Simulation summary

Zr3Zn in Pm-3m, #221 by SG4 → volume 19.8 Å³ per atom
Ag2ZnSnTe4 in I-4, #82, (001) in-plane biaxial strain of +2.25%, no out-of-plane cell relaxation by SOGGA → lowest optical phonon at the zone centre (negative if imaginary) 32.96 cm⁻¹
Na2TlGaSe6 in Cm, #8 by r²SCAN (remark: doubtful: the gap is so narrow that the bands may be inverted) → hole mass (harmonic mean over directions) 0.188 m_e
SbSeCl in P3m1, #156 by rev-vdW-DF2 → volume 28.0 Å³ per atom
Pb4SnS4Se in R-3m, #166, -2% (0001) biaxial strain by PBEsol → lowest optical phonon at the zone centre (negative if imaginary) 35.70 cm⁻¹
AuRhO2 in P63/mmc by LDA → formation energy -0.68 eV per atom
HfMoTiN3 in P-3m1, #164 by r2SCAN+D3(BJ) → density of states within about 0.4 eV of the Fermi level 0.472 states/eV per atom
In2Ga2P3As in R3m, #160 by HSE12s → calculated smallest direct gap 1.381 eV
LiIBr2 in P63/mmc by SCAN → hole mass (harmonic mean over directions) 1.113 m_e
magnesium orthogermanate in Imma, #74, P = 12 GPa by HSE06 → calculated band gap 5.24 eV; vs experimental value: Mg2GeO4 (spinel, Fd-3m): optical gap = 5.1 eV (film, spectroscopic ellipsometry)
AuInTe4 in C2/m, #12, +1.5% (001) biaxial strain by v2-sregTM → density of states within about 0.2 eV of the Fermi level 0.538 states/eV per atom
LiBeP in R-3m, #166 by PBEsol → formation energy -0.54 eV per atom
K2SnPbF6 in Pm, #6 by LDA (remark: doubtful) → electron effective mass 1.04 electron masses
CaZn2SiAs in I4mm, #107 by TM → density of states within about 0.2 eV of the Fermi level 0.297 states/eV per atom
KLiBe2As2 in P-3m1, #164, lattice fixed to that of KLiBe2P2 by HSE06 → calculated band gap 1.75 eV
NaLi2P in R3m, #160 by PBEsol → electron effective mass 0.17 electron masses